At the GGA-PBE level, a (11-20)-oriented trigonal Ga3AlAs2Sb2 surface [#156] (8.4-Å-thick slab) shows an EA of 3.9 eV.
At the MS2 level, a (1 1 0)-oriented cubic Cs2SiF6 surface [#225] (12.5-Å-thick slab) shows an EA of 1.0 eV.
At the HSE level, a (11-20)-oriented rhombohedral HgZnTe2 surface [#160] (11.3-Å-thick slab) shows an EA of 4.1 eV.
According to HSE06@PBE, a two-dimensional structure of γ-GaSe (number of layers: 3) has an EA of 3.6 eV. As measured, GaSe (phase not stated) has an electron affinity of 3.35 eV.